| crystal | space group | case | theory | result |
|---|---|---|---|---|
| monoclinic KPd(SO<sub>4</sub>)<sub>2</sub> | No. 12 | - | r2SCAN | hole effective mass along [010] 3.8 m₀; hole effective mass along the a axis 10 m₀ |
| cubic NiTi<sub>2</sub>S<sub>4</sub> | No. 227 | - | r2SCAN | mean Ni Bader volume 12.6 Å3; mean Ti Bader volume 9.1 Å3; mean S Bader volume 22.2 Å3 |
| rhombohedral Ba<sub>3</sub>FeRhO<sub>6</sub> | No. 167 | - | r²SCAN+U | E above hull 0.0 meV per atom; calculated density 6.69 g/cm^3 |
| rhombohedral Pd<sub>4</sub>Zn<sub>3</sub>In | No. 166 | - | r2SCAN | Pd 4d projected DOS at the Fermi level (states/eV per Pd atom) 0.27; Zn 3d projected DOS at the Fermi level (states/eV per Zn atom) 0.008; In 5s projected DOS at the Fermi level (states/eV per In atom) 0.082; In 5p projected DOS at the Fermi level (states/eV per In atom) 0.67 |
| tetragonal Mg<sub>3</sub>Ag<sub>7</sub>Ga<sub>2</sub> | No. 139 | - | r2SCAN | enthalpy of formation -0.11 eV per atom |
| TiNb6Pt | Amm2 | - | r2SCAN | EFG tensor eigenvalue V<sub>zz</sub> for Ti -0.31 ×10²¹ V/m²; EFG asymmetry (Ti) 0.95; Ti quadrupolar coupling magnitude 1.86 MHz; position of the highest-frequency peak in the titanium NQR spectrum 0.360 MHz |
| BiGaIr2S6 | P21/m | - | r²SCAN shifted to the HSE06 gap | principal index of refraction at λ = 589 nm with vibration direction 11° from c 3.56; n (λ = 589 nm, E at 37° to a) 3.88; refractive index n along [010] at λ = 589 nm 4.06 |
| TbCo3Ga2 | P6/mmm | - | r2SCAN | V/N 14.8 Å³/atom |
| orthorhombic BaLa<sub>2</sub>TiN<sub>4</sub> | No. 63 | - | r2SCAN | stiffness coefficient c<sub>11</sub> 184 GPa; stiffness coefficient c<sub>12</sub> 60.5 GPa; stiffness coefficient c<sub>13</sub> 70.4 GPa; stiffness coefficient c<sub>22</sub> 177 GPa; stiffness coefficient c<sub>23</sub> 65.6 GPa; stiffness coefficient c<sub>33</sub> 196 GPa |
| Ti5Co6Zn | Immm | - | r2SCAN | Drude plasma energy ħΩ_p 2.77 eV; √⟨v_F²⟩ 3.42 ×10⁵ m/s; figure of merit ρ<sub>0λ</sub> 23.8 ×10⁻¹⁶ Ω m²; minimum plasma energy ħω_p 2.41 eV; Drude plasma energy (maximum over directions) 3.03 eV; ρλ along the most favorable axis 19.8 ×10⁻¹⁶ Ω m² |
| monoclinic Ra<sub>2</sub>Cu<sub>2</sub>PuS<sub>5</sub> | No. 12 | - | r²SCAN+rVV10 | occupied S 3p band center relative to the valence band maximum -2.99 eV |
| orthorhombic Y<sub>4</sub>Ga<sub>3</sub>Si | No. 25 | - | r2SCAN | EFG tensor eigenvalue V<sub>zz</sub> for Si -1.94 ×10²¹ V/m²; EFG asymmetry (Si) 0.76 |
| monoclinic In<sub>2</sub>HfF<sub>6</sub> | No. 12 | - | r²SCAN+rVV10 | Hf quadrupolar coupling magnitude 802 MHz; position of the highest-frequency peak in the hafnium NQR spectrum 171 MHz |
| cubic Eu<sub>2</sub>CdTl | No. 225 | - | r2SCAN | net magnetic moment μ 0.00 μB/atom |
| hexagonal WSeS | No. 187 | - | r²SCAN shifted to the HSE06 gap with spin–orbit coupling | calculated absorption onset energy minus bandgap 0.73 eV; direct optical absorption onset E<sub>onset</sub> at 10 μm⁻¹ 2.22 eV; direct contribution to the absorption coefficient at 589 nm 5.9 per μm; ideal solar cell efficiency for a 0.5 μm thick absorber with direct absorption only 15.1 % |
| FrRb2SiF7 | P4/mbm | - | r²SCAN with spin–orbit coupling | spin-orbit-induced spin splitting in the valence band 0.00 meV; α (VB spin splitting) 0.00 eV Å; spin-splitting energy ΔE (CB) 0.00 meV; spin-splitting coefficient α<sub>CB</sub> 0.00 eV Å |
| monoclinic Rb<sub>2</sub>BaZn<sub>2</sub>S<sub>4</sub> | No. 12 | - | r²SCAN+rVV10 | E above hull 45 meV per atom; cohesive energy 3.60 eV per atom; calculated density 3.73 g/cm^3 |
| La6Au2O | P21/c | - | r2SCAN | mean La Bader volume 29.7 Å3; mean Au Bader volume 36.1 Å3; mean O Bader volume 13.6 Å3 |
| monoclinic CaEuFeSbO<sub>6</sub> | No. 6 | antimony-121 Mössbauer spectra | r2SCAN | mean IS (vs. InSb) 7.99 mm/s |
| monoclinic La<sub>2</sub>Ir<sub>2</sub>Ga | No. 15 | - | r2SCAN | reflectivity for light of wavelength 450 nm 48 %; reflectivity for light of wavelength 550 nm 47 %; reflectivity for light of wavelength 633 nm 51 %; reflectivity for light of wavelength 650 nm 53 % |
| triclinic C<sub>22</sub>H<sub>26</sub>CdN<sub>8</sub>O<sub>6</sub> | No. 2 | - | r²SCAN+rVV10 shifted to the HSE06 gap | direct optical absorption onset E<sub>onset</sub> at 1 μm⁻¹ 4.83 eV; calculated absorption onset energy minus bandgap 0.38 eV; direct optical absorption onset E<sub>onset</sub> at 10 μm⁻¹ 5.09 eV; direct contribution to the absorption coefficient at 589 nm 0.00 per μm; ideal solar cell efficiency for a 0.5 μm thick absorber with direct absorption only 0.0 % |
| monoclinic K<sub>2</sub>NpO<sub>4</sub>(O<sub>2</sub>) | No. 12 | - | r²SCAN shifted to the HSE06 gap | zero-frequency electronic refractive index 1.73; high-frequency dielectric constant ε<sub>∞</sub> 3.00; index of refraction at 589 nm 1.79; double refraction at long wavelengths 0.233; birefringence at 589 nm 0.228; direct optical absorption onset E<sub>onset</sub> at 1 μm⁻¹ 2.89 eV |
| Cu6Ge5 | C2/c | - | r2SCAN | mean atoms-in-molecules (AIM) charge on Cu -0.03 e; mean atoms-in-molecules (AIM) charge on Ge 0.04 e |
| orthorhombic CsAg<sub>2</sub>TaS<sub>4</sub> | No. 40 | - | r²SCAN with spin–orbit coupling | spin-orbit-induced spin splitting in the valence band 24 meV; spin-splitting energy ΔE (CB) 46 meV; spin-splitting coefficient α<sub>CB</sub> 0.19 eV Å |
| TlNb3VCl11 | Pnma | - | r²SCAN+U | hole effective mass along [010] 23 m₀; hole effective mass along c 30 m₀ |
| K2CaMgF6 | P4/mmm | - | r2SCAN | E above hull 32 meV per atom; cohesive energy 4.70 eV per atom; calculated density 2.87 g/cm^3 |
| monoclinic Na<sub>2</sub>Sc<sub>2</sub>TeS<sub>6</sub> | No. 12 | - | r²SCAN shifted to the HSE06 gap | direct optical absorption onset E<sub>onset</sub> at 1 μm⁻¹ 2.83 eV; calculated absorption onset energy minus bandgap 0.04 eV; direct optical absorption onset E<sub>onset</sub> at 10 μm⁻¹ 2.91 eV; direct contribution to the absorption coefficient at 589 nm 0.00 per μm; ideal solar cell efficiency for a 0.5 μm thick absorber with direct absorption only 6.6 % |
| tetragonal KNa<sub>4</sub>CuO<sub>2</sub>S | No. 123 | - | HSE06 | calculated band gap 3.10 eV |
| VW2Si6 | C222 | - | r2SCAN | stiffness coefficient c<sub>11</sub> 440 GPa; stiffness coefficient c<sub>12</sub> 80.4 GPa; stiffness coefficient c<sub>13</sub> 115 GPa; stiffness coefficient c<sub>22</sub> 444 GPa; stiffness coefficient c<sub>23</sub> 114 GPa; stiffness coefficient c<sub>33</sub> 495 GPa |
| tetragonal TlCl<sub>2</sub> | No. 88 | - | r²SCAN+rVV10 | in-plane (ab) electron effective mass 1.1 m₀; electron m* (∥ c) 2.0 m₀ |
| Ca[B(OH)4]2 | P-1 | - | r²SCAN+rVV10 | H–O nearest-neighbor distance 0.97 angstrom; B–O nearest-neighbor distance 1.46 angstrom; Ca–O nearest-neighbor distance 2.39 angstrom |
| orthorhombic SrMnN<sub>3</sub> | No. 63 | - | r2SCAN | (ρλ)_max (worst transport axis) 239 ×10⁻¹⁶ Ω m² |